First-principles data

diamond cubic silicon, platinum–hydrogen complex (Pt_Si–Hᵢ), charge 0, spin 1/2, about Cs symmetry, nucleus: Si with 3 Si at 2.35 to 2.37 Å and 1 Pt at 2.38 Å, 2.38 Å from the atom with the most spin
functional: r2SCAN on HSE06 geometries
Voronoi atomic spin population ρ: 0.013 electrons

β-Si3N4 [P63/m], B on Si's site next to interstitial H, charge -1, spin 1/2, about C1 symmetry, nucleus: Si with 4 N at 1.73 to 1.76 Å, 2.57 Å from the atom with the most spin
functional: PBEsol on HSE06 geometries
remark: this charge is never the stable one
Voronoi atomic spin population ρ: -0.001 electrons

m-hafnia, titanium interstitial defect, charge +1, spin 1/2, about Ci symmetry, nucleus: Ti with 6 O at 2.02 to 2.52 Å and 2 Hf at 2.51 Å, part of the defect and with the most spin
functional: r2SCAN on HSE06 geometries
Voronoi atomic spin population ρ: 0.659 electrons

4H-silicon carbide [#186], fluorine incorporated on the carbon sublattice, 4H polytype, charge 0, spin 1/2, on the quasi-cubic site of C, about Cs symmetry, nucleus: Si with 4 C at 1.87 to 1.89 Å, 3.33 Å from the atom with the most spin
functional: r2SCAN on HSE06 geometries
Voronoi atomic spin population ρ: 0.020 electrons

alpha-quartz silica [#154], fluorine–fluorine complex (F_O–F_O), charge +1, spin 1/2, about C1 symmetry, nucleus: Si with 2 O at 1.58 Å and 2 F at 1.59 to 1.86 Å, 2.84 Å from the atom with the most spin
functional: r2SCAN on HSE06 geometries
remark: this charge is never the stable one
Voronoi atomic spin population ρ: 0.205 electrons

zinc-blende gallium arsenide [#216], arsenic vacancy, charge 0, spin 1/2, about Cs symmetry, nucleus: Ga with 4 As at 2.45 to 2.46 Å, 4.14 Å from the atom with the most spin, mean of 2 alike
functional: HSE06
remark: this charge is never the stable one
Voronoi atomic spin population ρ: 0.027 electrons
spin-up minus spin-down s occupation in the atom's PAW sphere: 0.009 electrons
p-projected spin magnetization within the atom's PAW sphere: 0.012 electrons
d-projected spin magnetization within the atom's PAW sphere: 0.003 electrons